First-principles data

According to DFT-PBEsol, the Σ9 (111)/(-1-15)[1-10] asymmetric tilt grain boundary in rock-salt MgO (remark: from thin grains and few k-points, so it can be tenths of an eV off; the two grains' band edges are offset, which narrows the gap) has a computed gap energy E$_g$ of 3.25 eV.
At the DFT-HSE06 level, the (210) twin boundary in monoclinic ZrO2 (remark: from thin grains and few k-points, so it can be tenths of an eV off; the two grains' band edges are offset, which narrows the gap) shows a computed gap energy E$_g$ of 5.01 eV, a topmost occupied level with respect to the bulk VBM of -0.03 eV and a lowest unoccupied level measured from the bulk CBM of -0.03 eV.
At the HSE06 on r2SCAN geometries level, an ordered alloy with Ge on 1 of 8 Si sites in Si [Fd-3m] (neutral Si7Ge cell of symmetry P-43m, in tension along [111], other stresses relaxed) (remark: on a coarse k-mesh that may miss the band edges) shows an E$_{LUMO}$ − E$_{HOMO}$ at the r²SCAN σ$_{max}$ (0 in case of carrier doping by the impurity) of 0.00 eV.
At the HSE06 on r2SCAN geometries level, an ordered alloy with P on 1 of 4 As sites in GaAs [F-43m] (neutral Ga4As3P cell of symmetry P-43m, in shear on (111) along [11-2], other stresses relaxed) (remark: on a coarse k-mesh that may miss the band edges) shows an E$_{LUMO}$ − E$_{HOMO}$ at the r²SCAN σ$_{max}$ (0 in case of carrier doping by the impurity) of 0.00 eV.